Computed values

| Compound | Space group | Case | Method | E$_{form}$ [eV/atom] |
|---|---|---|---|---|
| BiSF | P3m1 | atomically thin sheet, 1L | DFT-LDA | -1.28 |